Within optB88-vdW//r2SCAN+rVV10, the reaction MoO2Cl2 → MoO2Cl* + Cl* at a full inhibitor layer of trimethoxy(propyl)silane (bound by Si(nPr)(OMe)3 → SiC5H13O2* + CH2O* + ½ H2; 2.0 per nm²) on clean molybdenum (110) surface (A = 1.54 nm² per cell) (remark: not checked against measurements; the inhibitors move aside, over an unknown barrier; the top may be a constrained point on the way into the layer) is found to have a ΔE‡ relative to the separated reactants of -0.56 eV. The reaction acetone → acetone* (bound by its C and its O) on a-Al2O3 slab with 7.2 surface OH per nm² (A = 1.11 nm² per cell) was studied in r2SCAN+rVV10 (remark: this method missed its lab check on barriers; a lower path may exist; one patch of a glass that a learned potential made; the slab has a lower form), where its ΔE‡ relative to the separated reactants equals -0.09 eV. The reaction SiH3(nBu) → C4H11Si* + H* (by C-H scission; SiH3(nBu) = butylsilane) on clean ruthenium (0001) surface (A = 1.01 nm² per cell) was studied in optB88-vdW//r2SCAN+rVV10 (remark: r2SCAN+rVV10 missed its lab check on barriers; other bonds change too), where its ΔE‡ relative to the separated reactants equals -1.93 eV and its largest step barrier relative to a minimum on the path equals 0.48 eV. The reaction Ru(tmm)(CO)3 → Ru(tmm)(CO)2* + CO (Ru(tmm)(CO)3 = tricarbonyl(trimethylenemethane)ruthenium) at a full inhibitor layer of benzenethiol (bound by PhSH + NH2* → C6H5S* + NH3; 3.4 per nm²) on non-crystalline Si3N4 with 4.3 surface NH2 and 4.3 surface NH per square nanometer (A = 1.16 nm² per cell) was studied in optB88-vdW//r2SCAN+rVV10 (remark: not checked against measurements; a higher saddle may lie on the way; from a constrained structure, not a true saddle; its edge-sharing tetrahedra may be unusually reactive; one patch of a glass that a learned potential made; the slab has a lower form), where its ΔE‡ relative to the separated reactants equals 2.33 eV, its energy barrier with respect to the adsorbed state equals 2.97 eV and its ΔE_TS, inhibited minus uninhibited surface, each at its best site equals 1.62 eV. Within rev-vdW-DF2//r2SCAN+rVV10, the reaction O-H* + Ru(dmbd)(CO)3 → O-Ru(CO)3(dmbd·H)* (Ru(dmbd)(CO)3 = tricarbonyl(2,3-dimethylbutadiene)ruthenium) at a full inhibitor layer of (dimethylamino)trimethylsilane (bound by SiMe3(NMe2) + H* → SiC3H9* + C2H7N; 2.8 per nm²) on a-SiO2 slab with 4.1 surface OH per nm² (A = 1.45 nm² per cell) (remark: not checked against measurements; a higher saddle may lie on the way; one patch of a glass that a learned potential made; the slab has a lower form) is found to have a ΔE‡ relative to the separated reactants of 3.26 eV and an energy barrier with respect to the adsorbed state of 3.77 eV. Within rev-vdW-DF2//r2SCAN+rVV10, the reaction RuCp2 → C10H9Ru* + H* (by C-H scission, with the H going to the surface's N; RuCp2 = bis(cyclopentadienyl)ruthenium) at a full inhibitor layer of 3-hexyne (bound by hexyne → C6H9* + ½ H2; 2.8 per nm²) on clean (100)-oriented TiN surface (A = 1.78 nm² per cell) (remark: not checked against measurements; a spectator ligand has slipped on or left its metal; an unconfirmed saddle) is found to have a ΔE‡ relative to the separated reactants of 2.78 eV and a ΔE_TS, inhibited minus uninhibited surface, each at its best site of 2.36 eV. Within rev-vdW-DF2//r2SCAN+rVV10, the reaction AlMe2(OiPr) → AlMe(OiPr)* + Me* (AlMe2(OiPr) = isopropoxodimethylaluminium) at a full inhibitor layer of (dimethylamino)trimethylsilane (bound by SiMe3(NMe2) → SiC5H14N* + ½ H2; 2.0 per nm²) on bare W(110) (1.48 nm² cell) (remark: not checked against measurements; from a constrained structure, not a true saddle; the top may be a constrained point on the way into the layer) is found to have a ΔE‡ relative to the separated reactants of 0.21 eV and a ΔE_TS, inhibited minus uninhibited surface, each at its best site of 2.76 eV. The reaction Ru(dmbd)(CO)3 → Ru(dmbd)(CO)2* + CO* (Ru(dmbd)(CO)3 = tricarbonyl(2,3-dimethylbutadiene)ruthenium) at a full inhibitor layer of pyridine (bound by pyridine → C5H4N* + ½ H2; 4.7 per nm²), less one molecule per cell, on clean copper (111) surface (A = 1.48 nm² per cell) was studied in optB88-vdW//r2SCAN+rVV10 (remark: not checked against measurements; an unconfirmed saddle), where its ΔE‡ relative to the separated reactants equals 0.95 eV and its energy barrier with respect to the adsorbed state equals 2.04 eV. The reaction O-[C4H12NSi]* + Hf(NMe2)4 → O-Hf(NMe2)3* + [C4H12NSi]NMe2* (Hf(NMe2)4 = tetrakis(dimethylamido)hafnium) at a full inhibitor layer of bis(dimethylamino)dimethylsilane (bound by SiMe2(NMe2)2 + H* → SiC4H12N* + C2H7N; 2.3 per nm²) on hydroxylated monoclinic ZrO2 (-111) surface with a bridging OH density of 4.5 nm⁻² (A = 1.33 nm² per cell) was studied in HSE06-D3(BJ)//r2SCAN+rVV10 (remark: not checked against measurements; from a constrained structure, not a true saddle; the reference layer relaxed to a lower form), where its ΔE‡ relative to the separated reactants equals 3.36 eV and its energy barrier with respect to the adsorbed state equals 4.00 eV. The reaction Si-O + H2O → Si-OH + H-O of one molecule with one Si-O bond in a-Na2Si2O5 (typical-bond average, N = 3) was studied in r2SCAN on r2SCAN+rVV10 geometries (remark: barely checked against measurements; a learned potential made the glass; probably about 0.2 eV too low, to judge by coupled cluster on molecules; the search is unsure in glasses with a metal; at some sites the attacked bond doesn't fully break; at some sites it includes a lasting rearrangement of the glass; at some sites a higher saddle may lie on the way), where its ΔE‡ (relative to the separated gas molecule and glass) equals 1.27 eV. The reaction O-H* + Hf(OtBu)4 → O-Hf(OtBu)3* + tBuOH (Hf(OtBu)4 = tetrakis(tert-butoxo)hafnium) at a full inhibitor layer of ethanol (bound by EtOH + OH* → C2H5O* + H2O; 5.9 per nm²) on a-HfO2 slab with 6.7 surface OH per nm² (A = 1.19 nm² per cell) was studied in ωB97M-V//r2SCAN+rVV10 (remark: not checked against measurements; a lower path may exist; from a constrained structure, not a true saddle; one patch of a glass that a learned potential made), where its ΔE‡ relative to the separated reactants equals 4.13 eV and its ΔE_TS, inhibited minus uninhibited surface, each at its best site equals 6.25 eV. Within r2SCAN+rVV10, the reaction Si-CH3 + HBr → Si-Br + CH4 of one molecule with one Si-CH3 bond in carbon-doped oxide (SiCOH) with two CH3 for every three Si (amorphous Si27C18O45H54 model) (for one representative 1.84 Å Si–C bond, attacked Si coordinated by 3 O and 1 C, leaving C by 3 H and 1 Si, at 110°, 112° and 112° to the breaking bond) (remark: barely checked against measurements; the glass is a bond-switching model; probably about 0.2 eV too low, to judge by coupled cluster on molecules) is found to have a ΔE‡ (relative to the separated gas molecule and glass) of 1.39 eV and an energy barrier relative to the most stable pre-reaction complex at the bond of 1.78 eV. The reaction Ru(EtCp)2 → C14H17Ru* + H* (by C-H scission; Ru(EtCp)2 = bis(ethylcyclopentadienyl)ruthenium) at a full inhibitor layer of aniline (bound by aniline → C6H6N* + ½ H2; 3.4 per nm²), less one molecule per cell, on bare WC(0001), ending in W (0.88 nm² cell) was studied in r2SCAN+rVV10 (remark: not checked against measurements), where its ΔE‡ relative to the separated reactants equals -0.61 eV, its ΔE_TS, inhibited minus uninhibited surface, each at its best site equals 2.04 eV and its energy change of reaction from isolated reactants to adsorbed products equals -1.62 eV. Within r2SCAN+rVV10, the reaction SiH2(g) + Cl* → SiH2Cl* (insertion in a surface bond) at a surface Ge atom on Ge(111)-Cl surface (A = 1.25 nm² per surface cell) (remark: not checked against measurements; a barrierless path may exist; a structure isn't fully relaxed; other bonds change too; the products lie above the transition state; the saddle covers only part of the step) is found to have a ΔE_TS with reactants at infinite separation as reference of -2.08 eV.